Within scalar-relativistic r2SCAN, a single gas-phase pair of neutral Sb and La atoms (projectile: Sb, target: La at rest, energy: lab frame, scattering: classical, potential: repulsive part, state: lowest found) (remark: not checked against measurements) is found to have a nuclear stopping cross section at 188 eV of 583 eV Å², a nuclear stopping cross section at 563 eV of 1080 eV Å², a nuclear stopping cross section at 1877 eV of 1990 eV Å² and a nuclear stopping cross section at 5630 eV of 3180 eV Å².
a single gas-phase pair of neutral Ca and Ba atoms (projectile: Ba, target: Ca at rest, energy: lab frame, scattering: classical, potential: repulsive part, state: lowest found) was studied in scalar-relativistic r2SCAN (remark: not checked against measurements), where its nuclear stopping cross section at 443 eV equals 788 eV Å² and its nuclear stopping cross section at 1328 eV equals 1380 eV Å².